compound & symmetry & case & method & remark & result \\
\hline
TaSi3C3Sn & Pmm2 & neutral Sn interstitial, 32-atom cell, from the pure elements & GGA-PBE & - & formation enthalpy -0.2 eV \\
trigonal HfSeTe & P3m1, no. 156 & two-dimensional crystal, 5-layer & GGA-PBE & doubtful & work function 4.9 eV \\